Simulation summary

adsorbed Al(CH$_3$)$_2$ on Al-terminated Al$_3$Ta(110) carrying 17.9 pre-adsorbed Ta per nm², 1.4 nm² surface supercell by rev-vdW-DF2 → shortest Al–Ta bond length between adsorbate and surface 2.63 angstrom, shortest C–Ta bond length between adsorbate and surface 2.53 angstrom, shortest H–Ta bond length between adsorbate and surface 2.19 angstrom, d$_{max}$(Al-C) within the adsorbate 2.15 angstrom, d$_{max}$(C-H) within the adsorbate 1.14 angstrom